First-principles data

## monoclinic Ge7 Se8 Sn1 [Cm, monoclinic], ε_biax = +0.8% in the (001) plane
r²SCAN+rVV10 results
distance from selenium to the furthest atom in its first coordination sphere: 2.765 Å
out-of-plane strain normal to (001): -0.359 %

## monoclinic Cd1 Mn1 Se2 [Cm, monoclinic], ε_biax = +1.6% in the (010) plane
PBEsol results
distance from selenium to the furthest atom in its first coordination sphere: 2.652 Å
out-of-plane strain normal to (010): -1.776 %

## orthorhombic Ge1 Se2 Sn1 [Cmc2_1, orthorhombic], ε_biax = +0.8% in the (100) plane
rev-vdW-DF2 results
distance from selenium to the furthest atom in its first coordination sphere: 3.390 Å

## Sb4SSe2Te3 [Cm], +2% biaxial strain in the (001) plane
PBE+D3(BJ) results
distance from selenium to the furthest atom in its first coordination sphere: 3.013 Å
out-of-plane strain normal to (001): -1.522 %

## monoclinic Hg1 P1 Se3 [C2/m, monoclinic], ε_biax = +1% in the (001) plane
PBE+D3(BJ) results
distance from selenium to the furthest atom in its first coordination sphere: 2.216 Å
out-of-plane strain normal to (001): -0.645 %

## triclinic H4 Na2 Ni1 O10 Se2 [P-1, triclinic], ε_biax = +1% in the (100) plane
PBE results
distance from selenium to the furthest atom in its first coordination sphere: 1.702 Å
out-of-plane strain normal to (100): -0.734 %

## monoclinic Hf1 Se4 Ta1 [P2/m, monoclinic], ε_biax = +1.2% in the (100) plane
PBE+D3(BJ) results
distance from selenium to the furthest atom in its first coordination sphere: 2.666 Å
out-of-plane strain normal to (100): -0.478 %

## orthorhombic Nb2 Pd3 Se8 [Pbam, orthorhombic], ε_biax = -1% in the (001) plane
r2SCAN results
distance from selenium to the furthest atom in its first coordination sphere: 2.635 Å
out-of-plane strain normal to (001): 0.221 %

## orthorhombic Mn1 Ni1 S1 Se1 [Pmc2_1, orthorhombic], -0.5% uniaxial deformation along [100]
PBEsol results
distance from selenium to the furthest atom in its first coordination sphere: 2.469 Å

## Sb4Se3S3 [Pmn21]
PBE+D3(BJ) results
distance from selenium to the furthest atom in its first coordination sphere: 3.050 Å

## monoclinic Mo1 Se2 Te2 W1 [P2_1/m, monoclinic], ε_biax = -0.8% in the (001) plane
PBE+D3(BJ) results
distance from selenium to the furthest atom in its first coordination sphere: 2.656 Å
out-of-plane strain normal to (001): 1.044 %

## triclinic Ge1 S3 Se1 Sn1 [P1, triclinic], ε_biax = +1.5% in the (001) plane
r2SCAN results
distance from selenium to the furthest atom in its first coordination sphere: 2.539 Å
out-of-plane strain normal to (001): -1.746 %

## Pb4Sn2S4TeSe [Amm2], +0.5% biaxial strain in the (001) plane
PBE results
distance from selenium to the furthest atom in its first coordination sphere: 3.115 Å
out-of-plane strain normal to (001): -0.641 %

## orthorhombic Re1 Se8 Ta1 W2 [Pmm2, orthorhombic]
PBE+D3(BJ) results
distance from selenium to the furthest atom in its first coordination sphere: 2.567 Å

## BiSbSe3 [Cm], at 6 GPa
PBE+D3(BJ) results
distance from selenium to the furthest atom in its first coordination sphere: 2.985 Å
volume change: -11.66 %

## monoclinic Mo4 S1 Se7 [Pm, monoclinic], -2.4% uniaxial deformation along [100]
PBE+D3(BJ) results
distance from selenium to the furthest atom in its first coordination sphere: 2.531 Å
average lateral strain: 0.467 %

## orthorhombic Ba1 Co1 O1 Se1 [Cmcm, orthorhombic], ε_biax = -1.2% in the (001) plane
PBEsol results
distance from selenium to the furthest atom in its first coordination sphere: 2.371 Å
out-of-plane strain normal to (001): 0.369 %

## orthorhombic Au1 Cs1 Se1 [Cmcm, orthorhombic]
PBEsol results
distance from selenium to the furthest atom in its first coordination sphere: 2.423 Å

## WMo3Se2Te6 [Pm], -1% biaxial strain in the (001) plane
rev-vdW-DF2 results
distance from selenium to the furthest atom in its first coordination sphere: 2.555 Å
out-of-plane strain normal to (001): 0.532 %

## monoclinic Ga1 In1 Se1 Te1 [P2/m, monoclinic], +0.8% uniaxial deformation along [001]
r2SCAN results
distance from selenium to the furthest atom in its first coordination sphere: 3.202 Å
average lateral strain: -0.226 %

## monoclinic Mo4 Se1 Te7 [Pm, monoclinic], +0.5% uniaxial deformation along [100]
PBE+D3(BJ) results
distance from selenium to the furthest atom in its first coordination sphere: 2.522 Å
average lateral strain: -0.190 %

## monoclinic Mg3 S4 Se4 Zn5 [Pm, monoclinic], -0.75% uniaxial deformation along [010]
PBEsol results
distance from selenium to the furthest atom in its first coordination sphere: 2.553 Å
average lateral strain: 0.236 %

## Sn4S7Se [Cm], -1.5% biaxial strain in the (100) plane
PBE+D3(BJ) results
distance from selenium to the furthest atom in its first coordination sphere: 2.681 Å
out-of-plane strain normal to (100): 1.310 %

## Mo4SSe3Te4 [Pm], -1.6% uniaxial strain along [010]
r²SCAN+rVV10 results
distance from selenium to the furthest atom in its first coordination sphere: 2.568 Å
average lateral strain: 0.324 %

## monoclinic Mo4 S2 Se3 Te3 [Pm, monoclinic], +0.75% uniaxial deformation along [100]
PBE+D3(BJ) results
distance from selenium to the furthest atom in its first coordination sphere: 2.643 Å
average lateral strain: -0.229 %

## antimonselite (antimony selenide)
r²SCAN+D3(BJ) results
distance from selenium to the furthest atom in its first coordination sphere: 2.796 Å

## CuVSSe [Pmm2], +1% biaxial strain in the (001) plane
PBEsol results
distance from selenium to the furthest atom in its first coordination sphere: 2.423 Å
out-of-plane strain normal to (001): -1.524 %

## monoclinic S3 Se3 Sn8 Te2 [Pm, monoclinic], +1.5% uniaxial deformation along [100]
rev-vdW-DF2 results
distance from selenium to the furthest atom in its first coordination sphere: 2.820 Å
average lateral strain: -0.455 %

## monoclinic Ge5 Se6 Sn1 [Pm, monoclinic], ε_biax = +1% in the (001) plane
PBEsol results
distance from selenium to the furthest atom in its first coordination sphere: 3.113 Å
out-of-plane strain normal to (001): -0.098 %

## Pb2SiSe4 [P21/c], +3% uniaxial strain along [001]
r2SCAN results
distance from selenium to the furthest atom in its first coordination sphere: 2.291 Å
average lateral strain: -1.039 %

## monoclinic S1 Se3 W2 [C2/m, monoclinic], ε_biax = +2% in the (100) plane
r²SCAN+D3(BJ) results
distance from selenium to the furthest atom in its first coordination sphere: 2.554 Å
out-of-plane strain normal to (100): -0.777 %

## triclinic Ge1 Se8 Si1 Sn2 [P-1, triclinic], at a pressure of 2 GPa
PBEsol results
distance from selenium to the furthest atom in its first coordination sphere: 2.973 Å
volume change: -3.927 %